{"compound": "O vacancy near the interface of SiO₂ on the (0001) and (000-1) faces of 4H-SiC", "system": "0.9 Å into the amorphous SiO2 from interface 1, the Si face, (0001), of 4H-SiC against SiO2, total charge +1, reaction: Si-H-Si → Si-Si + H on a nearby anion", "method": "HSE", "remark": "one path at one site in one model; not checked against measurements", "forward barrier [eV]": 2.41}
{"compound": "SiO2 on Si(001)", "system": "Si dangling bond (backed by three Si, a model of the Pb1 centre) near the interface, 0.6 Å into the Si from interface 2, total charge 0, reaction: Si-H + H2O → Si-OH + H2", "method": "RPBE", "remark": "one path at one site in one model; not checked against measurements", "forward barrier [eV]": 1.40}
{"compound": "Si DB (Si_3 back-bonded) near SiO₂/Si₀.₇₅Ge₀.₂₅(001), with Si₀.₇₅Ge₀.₂₅ strained to Si", "system": "0.8 Å into the Si0.75Ge0.25 from interface 2, total charge 0, reaction: Si• + H2 → Si-H + H", "method": "r²SCAN", "remark": "one path at one site in one model; the released atom ends up bonded, not free; an end point may not be fully relaxed; the same calculation in HSE06 missed its lab check", "forward barrier [eV]": 1.08}